DFT results

[r2SCAN+rVV10] AgNi2La2 (Cmmm, no. 65), (041) slab, NSP calculation: vacuum work function = 2.8 eV
[r2SCAN meta-GGA] NiSr2Ge3 (P6/mmm, no. 191), (20-21) slab, NSP calculation: vacuum work function = 3.4 eV
[r2SCAN meta-GGA] Ga2Mn2Si (P-3m1, no. 164), (11-21) slab: vacuum work function = 4.4 eV
[r2SCAN meta-GGA] Hf4NiGa (P4/mcc), (310) surface: vacuum work function = 3.9 eV